DFT results

Calculations on chlorine incorporated in place of oxygen in an amorphous Ga-Zn-O network (Ga-to-Zn ratio of 1 to 5) (O site, originally CN = 4 with r(O–Zn) = 1.82, 2.05, 2.12, 2.18 Å) with r2SCAN (remark: a learned potential made the glass; not checked against measurements; one site in one model) yield an O vacancy filling energy relative to ½Cl2 (q = 0 empty, q = +1 filled, E_F at the CBM, negative if exothermic) of -2.39 eV and an O vacancy filling energy relative to ½Cl2 (q = +2 empty, q = +1 filled, E_F at the CBM, negative if exothermic) of -2.33 eV.
Calculations on AlH(CH3)F adsorbed on Al-terminated RuAl(100) with r2SCAN+rVV10//rev-vdW-DF2 (remark: the same calculation in rev-vdW-DF2 missed its lab check on binding energies) yield an adsorption Gibbs free energy ΔG_ads(T, p) at T = 200 °C and p = 10 Pa, harmonic approximation of -1.22 eV, an adsorption Gibbs free energy ΔG_ads(T, p) at T = 300 °C and p = 10 Pa, harmonic approximation of -0.94 eV and an adsorption Gibbs free energy ΔG_ads(T, p) at T = 400 °C and p = 10 Pa, harmonic approximation of -0.66 eV.
Calculations on the point defect V_N in wurtzite aluminum nitride (charge 0, spin 1/2, about Cs symmetry, nucleus: Al with 3 N at 1.88 to 1.90 Å, with the most spin) with r2SCAN on HSE06 geometries (remark: the isotropic part lacks core polarization) yield an isotropic component of the aluminum-27 hyperfine interaction of 207 MHz and a b(²⁷Al) = (A_∥ − A_iso)/2 of 15.6 MHz.
Calculations on the gas-phase reaction AlCl3 + H2O → AlCl2(OH) + HCl with ωB97M(2)//ωB97M-V (remark: not checked against measurements; the saddle lies below the separated products; the reactants first form a complex; the barrier from the reactants' complex may be much higher) yield an enthalpy of activation at 298 K (one step, relative to separated reactants) of -16.2 kJ/mol.
With r2SCAN-D4//PBE0-D3(BJ), we obtain for the gas-phase reaction AuMe3(CO) → AuMe3 + CO (remark: this method missed its lab check) a BDE at 298 K of 116.7 kJ/mol.
With harmonic transition-state theory on RPBE//rev-vdW-DF2, we obtain for the fragmentation of adsorbed SiH3SiH2SiH2 into SiH3SiH2 and SiH2 adspecies on Si-terminated TiSi2(111), Strukturbericht C54 a log10 of the forward rate coefficient in s⁻¹ at 200 °C of 8.1, a log10 of the forward rate coefficient in s⁻¹ at 300 °C of 9.0, a log10 of the forward rate coefficient in s⁻¹ at 400 °C of 9.7 and a log10(k_rev/s⁻¹) at 300 °C, per site at unit coverages of 5.8.
Calculations on Ge on In's site beside a vacancy of Se in free-standing monolayer InSe with dielectric-dependent range-separated hybrid r2SCAN (remark: such values missed their lab check) yield an E(+/0) - E_VBM of 1.48 eV, an E_CBM - E(+/0) of 1.70 eV, an absolute (+1/0) transition level (vacuum level = 0) of -5.47 eV, an E(0/-) - E_VBM of 2.01 eV, an E_CBM - E(0/-) of 1.17 eV and an absolute (0/-1) transition level (vacuum level = 0) of -4.94 eV.
Calculations on an S atom (in COS; bonded to C, and to Si of the surface) of reacted COS (inserted into a surface Si-Si bond) on hydrogen-passivated Si(100)-2×1 surface with a single H on every dimer atom (adsorbed at an areal density of 0.85/nm²) with r2SCAN on r2SCAN+rVV10 geometries (remark: other products may be lower) yield an atoms-in-molecules (AIM) charge on S in the ground state of -0.64 e, a final-state partial charge on S from Bader analysis, including the charge of the core hole of -0.38 e and an extra electrons in the adsorbate's Bader volumes with the core hole relative to the ground state (overestimate of charge transfer) of 0.44.
With r2SCAN ΔSCF on r2SCAN+rVV10 geometries, we obtain for a C atom (bonded to 3 C, and to Cu of the surface) of intact adsorbed benzaldehyde on bare Cu(111) (coverage 1.14 per nm²) (remark: not checked against measurements) a core-level C 1s binding-energy shift (relative to C bonded to 3 C in gaseous benzaldehyde, after adding the adsorbate-free surface's work function) of -1.36 eV, an initial-state part of the C 1s shift (relative to C bonded to 3 C in gaseous benzaldehyde, after adding the adsorbate-free surface's work function) of 1.51 eV and a final-state (screening) part of the C 1s shift (relative to C bonded to 3 C in gaseous benzaldehyde, after adding the adsorbate-free surface's work function) of -2.87 eV.
With r2SCAN, we obtain for an O atom (bonded to 1 In and 3 Ga; to 1 In and 2 Ga without the defect; 3.09 Å from the defect) at an O vacancy (charge 0; the missing O was bonded to 2 In and 2 Ga; nearest metals Ga at 1.8 Å, In at 1.8 Å, Ga at 2.2 Å, In at 2.8 Å and Ga at 3.5 Å) in a-InGaO (In:Ga = 1:2) (remark: not checked against measurements; a learned potential made the glass; includes a lasting rearrangement of the glass; with the core hole its sign may differ) an O 1s binding energy shift without final-state effects, relative to the O average in the defect-free film of -0.23 eV and an O 1s BE shift (initial state only, same atom, defective minus pristine) of -0.20 eV.
Calculations on the loss of one H atom from adsorbed CH2 to the Al/Co-terminated CoAl(110) surface, leaving CH* and H* with rev-vdW-DF2 (remark: this method missed its lab check) yield an activation barrier relative to the adsorbed reactant of 0.05 eV.
Calculations on Ca and Sn co-doped wurtzite AlN (8.33% and 8.33% of cation sites, respectively) (single-domain, fully relaxed Al40Ca4Sn4N48 supercell, one special quasi-random structure) with r2SCAN+rVV10 (remark: this method missed its lab check) yield a d33 piezoelectric coefficient of 6.8 pm/V, a d31 piezoelectric coefficient of -2.9 pm/V, a d15 piezoelectric coefficient of -3.9 pm/V and a thin-film piezoelectric coefficient d33,f along c, substrate-clamped of 4.78 pm/V.
Calculations on a Zn atom (bonded to 4 O; 3.27 Å from the defect) at interstitial H (charge +1; as a hydroxyl; nearest metals Zn at 2.5 Å, Zn at 2.7 Å, Zn at 2.8 Å, Ga at 2.8 Å and Ga at 3.1 Å) in a-GaZnO (Ga:Zn = 1:2) with LAK on r2SCAN geometries (remark: such values missed their lab check; a learned potential made the glass; includes a lasting rearrangement of the glass) yield a nuclear quadrupole coupling constant C_Q of ⁶⁷Zn of 23.7 MHz.
With ωB97M(2)//PBE0-D3(BJ), we obtain for the gas-phase reaction PtCl2(PMe3)2 → PtCl(PMe3)2 + Cl (remark: not checked against measurements) a BDE at 298 K of 394.6 kJ/mol.
Calculations on the dissociative (e,2e) reaction of gas-phase GeF4(NH3) leading to neutral GeF3(NH3) and the F⁺ ion with ωB97M-V//ωB97X-D3(BJ) (remark: not checked against measurements) yield an E_th (thermochemical, 0 K) of 22.72 eV.
Calculations on β-Ga2O3 (space group C2/m) doped with 9.5×10²⁰ cm⁻³ Si substituting for 2.5% of the Ga (neutral dopants periodically arranged on sites with 4-fold oxygen coordination, undoped lattice constants from r2SCAN, SOC omitted) with HSE06 on r2SCAN geometries (remark: this method missed its lab check) yield a rigid-band optical effective mass of the undoped host along the a axis at the same electron density of 0.424 m_0, a m_opt,b of the pristine host under rigid-band electron doping to the same carrier concentration of 0.410 m_0 and an optical effective mass perpendicular to the ab plane of the undoped host in the rigid-band approximation at the same electron concentration of 0.405 m_0.